W(110)-(2×1) with 0.5 ML of O in threefold hollow sites, surface W atom (bonded to O and 10 W, and to N of the adsorbate; 1.1 Å below the adsorbate-free surface's top heavy atom; one of 2 alike) beside the adsorbed product of the step N2H4 → NHNH2* + H* (N2H4 dissociates at a bond to H), adsorbed at an areal density of 0.88/nm²; r²SCAN ΔSCF on r²SCAN+rVV10 geometries (remark: its lab check passed, but had no case like this; the product may have lower forms); BE(W 4f7/2) relative to the Fermi edge with single-line experimental calibration: 31.54 eV; W 4f7/2 binding energy shift relative to the substrate peak: 0.15 eV; initial-state W 4f7/2 chemical shift referenced to the substrate signal: 0.34 eV; relaxation contribution to the W 4f7/2 chemical shift with respect to the substrate peak: -0.19 eV